Simulation summary

AuBaPZn₂ (I4mm) / r2SCAN meta-GGA / mean imaginary part of the interband dielectric function from 800 to 2500 nm: 9.1
ZrAu9 (C2/m) / r2SCAN meta-GGA / mean imaginary part of the interband dielectric function from 800 to 2500 nm: 44
PdS₄Ti₂ (C2/m) / r2SCAN meta-GGA / mean imaginary part of the interband dielectric function from 800 to 2500 nm: 25
AgAl₂GaLa (Imm2) / r2SCAN meta-GGA / mean imaginary part of the interband dielectric function from 800 to 2500 nm: 27
Ir₅MgNb₄ (P4/mmm) / r2SCAN meta-GGA / mean imaginary part of the interband dielectric function from 800 to 2500 nm: 23
HfTi3As4 (P3m1) / r2SCAN meta-GGA / mean imaginary part of the interband dielectric function from 800 to 2500 nm: 37
HfInTe₂ (R3m) / r²SCAN+rVV10 / mean imaginary part of the interband dielectric function from 800 to 2500 nm: 19
Ca₃HfRh₄ (P4/mmm) / r2SCAN meta-GGA / mean imaginary part of the interband dielectric function from 800 to 2500 nm: 38
AlCGaY₂ (P4/mmm) / r2SCAN meta-GGA / mean imaginary part of the interband dielectric function from 800 to 2500 nm: 25
AsCrLaO (P4/nmm) / r2SCAN meta-GGA / mean imaginary part of the interband dielectric function from 800 to 2500 nm: 7.2
Ca₂Ge₃Ir₄Zr (P4̄m2) / r2SCAN meta-GGA / mean imaginary part of the interband dielectric function from 800 to 2500 nm: 22
TaPt12Sn3 (P4/mmm) / r2SCAN meta-GGA / mean imaginary part of the interband dielectric function from 800 to 2500 nm: 23